First-principles data

## hawleyite (CdS), point defect Siᵢ
DFT (r2SCAN) results
distance from the Si atom to its nearest neighbour, S (charge 0): 2.05 Å